optB86b-vdW gives Be4Sn4P6BiSb (P1) (remark: doubtful: it includes the strain energy of another functional's geometry) a formation energy referenced to the C2 phases of Be₂Sn₂P₃Sb and Be₂Sn₂P₃Bi of 0.561 meV atom⁻¹.